{"formula": "Co2 Pd1 Pt5", "sg": "I4/mmm, #139", "case": "-1.2% uniaxial strain along [001]", "xc": "EAM (force field)", "lowest optical phonon at the zone centre (negative if imaginary) [cm⁻¹]": 69.12}
{"formula": "Cl4 Cs1 K2 Rb1", "sg": "P2/m, #10", "xc": "BEEF-vdW", "lowest optical phonon at the zone centre (negative if imaginary) [cm⁻¹]": 41.70}
{"formula": "C49 zirconium disilicide", "xc": "DFT (LDA)", "lowest optical phonon at the zone centre (negative if imaginary) [cm⁻¹]": 159.1}
{"formula": "Br2 S2 Zr1", "sg": "C2/m, #12", "case": "+2% biaxial strain in the (001) plane, other dimensions held", "xc": "r2SCAN+D3(BJ)", "lowest optical phonon at the zone centre (negative if imaginary) [cm⁻¹]": 58.63}
{"formula": "CaZrP2O8", "sg": "P-3m1", "xc": "SevenNet-0 (machine-learned potential)", "lowest optical phonon at the zone centre (negative if imaginary) [cm⁻¹]": -97.17}
{"formula": "Ca2 Pt3 Rh1", "sg": "R3̄m, #166", "case": "+2.25% shear strain between [1-100] and [0001]", "xc": "DFT-HSE06", "lowest optical phonon at the zone centre (negative if imaginary) [cm⁻¹]": 76.12}
{"formula": "Nb1 Rh1", "sg": "P2/m, #10", "case": "at 9 GPa", "xc": "PET-OMat-S (machine-learned potential)", "lowest optical phonon at the zone centre (negative if imaginary) [cm⁻¹]": 91.52}
{"formula": "Ag3 Pt1", "sg": "C2/m, #12", "xc": "DFT-PBEsol", "lowest optical phonon at the zone centre (negative if imaginary) [cm⁻¹]": 81.06}
{"formula": "La2 Ni1 Zn1", "sg": "Amm2, #38", "case": "+1.5% biaxial strain in the (001) plane", "xc": "DFT-HSE06", "lowest optical phonon at the zone centre (negative if imaginary) [cm⁻¹]": 33.51}
{"formula": "Ge2 Nb2 Ta1 Zr1", "sg": "P4mm, #99", "xc": "PET-OMat-S (machine-learned potential)", "lowest optical phonon at the zone centre (negative if imaginary) [cm⁻¹]": 83.91}
{"formula": "Al1 As4 Ga1 In2", "sg": "P3m1, #156", "case": "on the lattice of In2GaAlP4", "xc": "DFT-PBEsol", "lowest optical phonon at the zone centre (negative if imaginary) [cm⁻¹]": 18.61}
{"formula": "Cu1 Pt7", "sg": "Fm3̄m, #225", "xc": "GFN1-xTB (tight binding)", "lowest optical phonon at the zone centre (negative if imaginary) [cm⁻¹]": 70.91}
{"formula": "Mg3HgO4", "sg": "Pmm2", "xc": "DFT-PBEsol", "lowest optical phonon at the zone centre (negative if imaginary) [cm⁻¹]": 31.05}
{"formula": "Cu2 Ga2 Se1 Te3", "sg": "C2, #5", "case": "-1.2% biaxial strain in the (001) plane", "xc": "DFT-r2SCAN", "lowest optical phonon at the zone centre (negative if imaginary) [cm⁻¹]": 59.84}
{"formula": "SrRhSn", "sg": "P4/nmm", "xc": "SevenNet-l3i5 (machine-learned potential)", "lowest optical phonon at the zone centre (negative if imaginary) [cm⁻¹]": -38.57}
{"formula": "Bi2 Mg1 Sr2", "sg": "Cmc2₁, #36", "xc": "PET-OMat-S (machine-learned potential)", "lowest optical phonon at the zone centre (negative if imaginary) [cm⁻¹]": 44.61}
{"formula": "Li2BaSrSb2", "sg": "P-4m2", "xc": "DFT-PBEsol", "lowest optical phonon at the zone centre (negative if imaginary) [cm⁻¹]": 15.21, "mean electronic relative permittivity": 7.231, "long-wavelength refractive index (mean over directions)": 2.689}
{"formula": "ditantalum silicide", "sg": "P3̄m1, #164", "case": "-3% biaxial strain in the (10-10) plane, other dimensions held", "xc": "DFT-PBEsol", "lowest optical phonon at the zone centre (negative if imaginary) [cm⁻¹]": 130.4}
{"formula": "Pb2BiNbO6", "sg": "R3", "xc": "r2SCAN+rVV10", "lowest optical phonon at the zone centre (negative if imaginary) [cm⁻¹]": 72.86}
{"formula": "Nb2 Pd1 Si2", "sg": "Immm, #71", "case": "-1.5% uniaxial strain along [100]", "xc": "PET-OMat-S (machine-learned potential)", "lowest optical phonon at the zone centre (negative if imaginary) [cm⁻¹]": 86.81}
{"formula": "La2PtCuGe2", "sg": "P-6m2", "xc": "DFT-HSE06", "lowest optical phonon at the zone centre (negative if imaginary) [cm⁻¹]": 25.75}
{"formula": "Br4 K1 Rb2 Tl1", "sg": "P2/m, #10", "xc": "DFT (LDA)", "lowest optical phonon at the zone centre (negative if imaginary) [cm⁻¹]": 28.08}
{"formula": "Bi1 Br3 Cl3 Cs1 Hg1", "sg": "P1, #1", "xc": "DFT-r2SCAN", "lowest optical phonon at the zone centre (negative if imaginary) [cm⁻¹]": 17.35, "mean electronic relative permittivity": 3.104, "long-wavelength refractive index (mean over directions)": 1.762}
{"formula": "C4 Nb2 Si1 Ti1", "sg": "P3m1, #156", "case": "+4.5% shear strain between [1-100] and [0001]", "xc": "DFT-r2SCAN", "lowest optical phonon at the zone centre (negative if imaginary) [cm⁻¹]": 84.94}
{"formula": "Al1 C1 Nb2", "sg": "R3m, #160", "case": "on the lattice of Nb2GaC", "xc": "DFT-r2SCAN", "lowest optical phonon at the zone centre (negative if imaginary) [cm⁻¹]": 185.8}
{"formula": "Hf1 I6 Ru1", "sg": "P3̄1m, #162", "case": "+0.75% biaxial strain in the (0001) plane", "xc": "PET-MAD-S 1.6+D3(BJ) (machine-learned potential)", "lowest optical phonon at the zone centre (negative if imaginary) [cm⁻¹]": 13.01}
{"formula": "Al1 Pd1 Zr1", "sg": "P6₃/mmc, #194", "xc": "PET-OMat-S (machine-learned potential)", "lowest optical phonon at the zone centre (negative if imaginary) [cm⁻¹]": 77.90}
{"formula": "Sc2IrCu", "sg": "Fm-3m", "case": "+2.4% biaxial strain in the (110) plane", "xc": "DFT (LDA)", "lowest optical phonon at the zone centre (negative if imaginary) [cm⁻¹]": 98.22}
{"formula": "Si5 Sn1", "sg": "I4̄m2, #119", "xc": "PET-OMAD-S (machine-learned potential)", "lowest optical phonon at the zone centre (negative if imaginary) [cm⁻¹]": 75.57}
{"formula": "Cd2 K1 Mg2 P3", "sg": "R3̄m, #166", "xc": "DFT-PBEsol", "lowest optical phonon at the zone centre (negative if imaginary) [cm⁻¹]": 52.02}
{"formula": "Co1 F6 Na1", "sg": "R3̄, #148", "xc": "DFT-r2SCAN", "lowest optical phonon at the zone centre (negative if imaginary) [cm⁻¹]": 48.11}
{"formula": "C2 N4 Sn1", "sg": "Pn3̄m, #224", "xc": "vdW-DF3-opt2", "lowest optical phonon at the zone centre (negative if imaginary) [cm⁻¹]": -155.3}